{"compound": "NbCrFe", "space_group": "Amm2", "method": "r2SCAN", "density of states at the Fermi level [per eV per atom]": 0.78}